Task: estimate the r²SCAN molecular dynamics result for the recoil ejection of HfF from the surface of reconstructed clean m-HfO2(001) surface, subsequently with O exchanged for 2 F (11.4 per nm²) (outward-normal kick to the whole HfF group incl. shared ligands, 2 Hf-O, 4 Hf-F and 1 F-Hf bonds to the surface, Hf 1.22 Å below the highest atom, 1.06 nm² cell, 0 K, one trajectory, 20.23 eV recoil, departing fragment = kicked atoms plus ligands that stayed on them, minus any that broke away) (remark: may be off, as the trajectory didn't conserve energy well).
Answer: magnetic moment within the departing fragment's atomic spheres at 131.63 fs 0.00 μ_B, magnetic moment within the departing fragment's atomic spheres at 159.53 fs 0.00 μ_B, magnetic moment within the departing fragment's atomic spheres at 192.32 fs 0.00 μ_B, magnetic moment within the departing fragment's atomic spheres at 231.48 fs 0.00 μ_B, magnetic moment within the departing fragment's atomic spheres at 271.25 fs 0.00 μ_B and magnetic moment within the departing fragment's atomic spheres at 310.25 fs 0.00 μ_B